Calculated properties

| Formula | Symmetry | System | Functional | Remark | Result | experiment |
|---|---|---|---|---|---|---|
| Mg₃RuY | Pnma, orthorhombic | - | r²SCAN | - | mass density 3.96 g/cm3; formation energy ΔEcp relative to the most competing phases 46 meV/atom; cohesive energy Ec 3.24 eV per atom; electronic density of states at the Fermi level N(EF) 0.58 per eV per atom | - |
| P₃Tc₂ | C2/m, monoclinic | - | r²SCAN | - | elongation of the equilibrium crystal shape 1.08; flatness of the Wulff construction 1.087; dominant facet family's share of the equilibrium crystal shape (ECS) area 30 %; weighted surface energy of the Wulff shape 1.36 J m⁻²; ΔEf (5 nm particle) -0.438 eV per atom; sphericity (Wulff construction) 0.92 | - |
| orthorhombic MgN₂Si | Pna2₁, orthorhombic | - | DD-r2SCANH | - | theoretical energy gap 6.60 eV | band gap 5.6 eV (X-ray emission and absorption) |
| O₄Ru | P4̄3n, cubic | substitutional S on the Ru site (SRu) | the study of a defect (r2SCAN+rVV10, against HSE06's band edges) | - | defect formation energy at mid-gap under the most favorable growth conditions 1.43 eV | - |
| Br₂Cl₂Te₂ | P1, triclinic | - | r2SCAN+rVV10 | - | formation energy from the elements -0.47 eV per atom | - |
| AsSi | P3̄m1, trigonal | - | r2SCAN+D4 | - | cell volume per atom 23.0 Å³ per atom | - |
| HfO₄Sn | P2/c, monoclinic | - | the study of doping limits (r2SCAN, against HSE06's band edges) | - | p-type doping limit relative to the valence band maximum 1.08 eV; n-type pinning energy below the CBM 0.32 eV | - |
| CdHg₂STe₂ | Cc, monoclinic | neutral Hg vacancy defect (VHg) | r2SCAN+rVV10 | - | change in total cell magnetization due to one vacancy 0.00 Bohr magnetons | - |
| double perovskite Ba2NiMoO6 | Fm-3m | - | r2SCAN+U | - | mass density 6.64 g/cm3; formation energy ΔEcp relative to the most competing phases -23 meV/atom | - |
| ZnZrF6 | R-3 | - | r²SCAN | - | mass density 3.77 g/cm3; formation energy ΔEcp relative to the most competing phases 15 meV/atom; cohesive energy Ec 5.01 eV per atom | - |
| Bi₂Pd₅ | C2/m, monoclinic | - | r²SCAN | - | formation energy from the elements -0.26 eV per atom | - |
| AlCaSiZn₂ | I4mm, tetragonal | - | r²SCAN | - | formation energy from the elements -0.33 eV per atom | - |
| Al₃CHf₅(112̄2) slab | P6₃/mcm, hexagonal | - | r²SCAN | - | specific surface energy 2.03 J m⁻² | - |
| CdCuGaS₃ | C222₁, orthorhombic | - | HSE06+D3 | - | theoretical energy gap 2.04 eV | - |
| Ga₃Re | P4₂/mnm, tetragonal | - | r2SCAN+rVV10 | with most of the surface rearranged | elongation of the equilibrium crystal shape 1; flatness of the Wulff construction 1.05; dominant facet family's share of the equilibrium crystal shape (ECS) area 55 %; weighted surface energy of the Wulff shape 1.444 J m⁻²; ΔEf (5 nm particle) 0.136 eV per atom; sphericity (Wulff construction) 0.93 | - |
| HgMgTe₂(110) slab | I4̄2d, tetragonal | - | r2SCAN+rVV10 | - | ionization potential (semilocal DFT) 5.60 eV; electron affinity χ from a semilocal functional 4.33 eV | - |
| Ca2Sb2O7 | Fd-3m | - | r²SCAN | - | mass density 5.23 g/cm3; formation energy ΔEcp relative to the most competing phases 27 meV/atom; cohesive energy Ec 4.98 eV per atom | - |
| Ge₂La₂Pd₅(001) slab | P4/mmm, tetragonal | - | r²SCAN | - | electron work function 2.58 eV | - |
| Ga₂N₄Sr₃ | C2/c, monoclinic | - | derived from HSE06, and from the study of doping limits (r2SCAN, against HSE06's band edges) | - | energy difference between the n-type and p-type doping limits 1.63 eV | - |
| GaSnY₂ | Amm2, orthorhombic | - | r2SCAN+rVV10 | - | cell volume per atom 25.4 Å³ per atom | - |
| CuGaTe₄Zn₂ | I4̄2m, tetragonal | - | NEVPT2 | - | ligand-field excitation energy to the ⁴T_1(F) state of cobalt(II) 0.793 eV; energy of the ⁴T_1(⁴P) absorption band of Co²⁺ 2.32 eV | - |
| YNiO3 | P21/c | - | r2SCAN+U | - | theoretical energy gap 0.35 eV | - |
| half-Heusler CdLiP | - | - | r²SCAN | - | net magnetic moment μ 0.00 μ_B/atom | - |
| Sr3Mg4Ge4 | Immm | (011) surface | r²SCAN | - | specific surface energy 0.81 J m⁻² | - |
| tetragonal MgO₆Sr₂W | - | - | HSE06 | - | electron complexity factor (HSE06) 4.5; smallest principal electron effective mass (HSE06) 0.96 m_e; HSE06 electron effective mass along the heaviest direction 1.94 m_e; minimum vertical separation between the two lowest conduction bands near the CBM (HSE06) 0.03 eV; assured Nv*K* for electrons (HSE06) 1.5; assured m*_DOS,e (HSE06) 2.49 m_e | - |
| Ba2BiSbO6 | C2/m | no spin | r2SCAN+rVV10 | - | theoretical energy gap 2.28 eV | - |
| GaN₂Zr₄ | P6₃/mmc, hexagonal | - | GGA-PBEsol | the magnetic order is undecided | net magnetic moment μ 0.06 μ_B/atom | - |
| Ni₇Ti₃ | C2/m, monoclinic | N in an interstitial position (Nᵢ) | r²SCAN | - | E_bind (single N interstitial) 1.12 eV; volume change on inserting one N atom 7.5 Å3; total magnetic moment of the cell with one extra N atom relative to the pristine cell 0.00 Bohr magnetons | - |
| Hg₂Te₃Zn | Cc, monoclinic | - | r2SCANh | - | cell volume per atom 32.7 Å³ per atom | - |
| L12 Ni₃Pt(211) slab | - | - | r²SCAN | - | specific surface energy 2.22 J m⁻² | - |
| IrO₅V | Pnma, orthorhombic | - | r2SCAN+U | - | formation energy from the elements -1.52 eV per atom | - |
| CeCl₆Li₂ | P3̄1m, trigonal | - | r2SCAN+rVV10 | - | bulk elastic modulus 17 GPa | - |